Computed values

Cu (111), bare, reaction Zr(NMe2)4 → C8H23N4Zr* + H* (by C-H scission; Zr(NMe2)4 = tetrakis(dimethylamido)zirconium) at a full inhibitor layer of acetic acid (bound by AcOH → C2H3O2* + ½ H2; 6.7 per nm²), less one molecule per cell,, 1.48 nm² cell by r2SCAN+rVV10 (remark: an unconfirmed saddle; the inhibitors move aside, over an unknown barrier) => partial charge of the reacting Cu atom at the transition state from Bader analysis 0.05 e, partial charge of the reacting C atom at the transition state from Bader analysis 0.54 e, partial charge of the reacting H atom at the transition state from Bader analysis -0.17 e